Computed values

TaSc3C3 [I4_132, no. 214] by r2SCAN+rVV10 → density 6.03 g/cm³, cohesive energy 7.05 eV/atom, states at Fermi level 0.296 per eV per atom
lutetium orthovanadate [Cmcm, no. 63], ion: H, by: interstitial, directions: 1 by r2SCAN (on a learned potential's structures, which DFT didn't relax again where its forces were small, with any size correction from that potential's own relaxations) → migration barrier for interstitial H along the easiest path 0.06 eV
Cu4AgAu3 [I4/mmm], (112) surface by r2SCAN meta-GGA → surface energy 1.30 J/m²
Sr4NaKSi4P2N12 [P2_1, no. 4] by DFT (PBEsol) → volume 13.6 Å³ per atom
AgAuSe [P21/m] by r2SCAN meta-GGA → density 9.46 g/cm³, cohesive energy 3.04 eV/atom
Ta3RuY12O28 [P2, no. 3] by r2SCAN meta-GGA → shear modulus 86 GPa, Young's modulus 217 GPa
LuSiO2N [C2/c, no. 15] by HSE06 hybrid DFT → calculated band gap 5.58 eV
magnesium sulphide(100) surface [P4/m, no. 83] by r2SCAN meta-GGA → surface energy 0.67 J/m²
Ga2SiSe5 [C2221], (100) surface by r2SCAN+rVV10 → ionization energy 5.51 eV
wadeite-type SnRb2Si3O9(10-10) surface, another cut of the same face by r2SCAN meta-GGA (remark: may be polar) → surface energy 1.89 J/m²
AgPt2SeS2 [C2/m] by r2SCAN+rVV10 → magnetic moment 0.00 μB per atom
TlPb15Te16 [Im-3m] by r2SCAN meta-GGA → calculated band gap 0.00 eV
TiGaAl2 [I4/mmm] by r2SCAN meta-GGA → density 4.56 g/cm³, energy above competing phases -2 meV/atom, cohesive energy 4.12 eV/atom, states at Fermi level 0.36 per eV per atom
TlNaF4 [P3, no. 143] by r2SCAN+rVV10 → formation energy -2.42 eV per atom
ZnCu16Gd7O32 [P1, no. 1] by r2SCAN+U → formation energy -1.73 eV per atom
mercuric telluride(100) surface [F-43m, no. 216], another cut of the same face by r2SCAN+rVV10 → surface energy 1.00 J/m²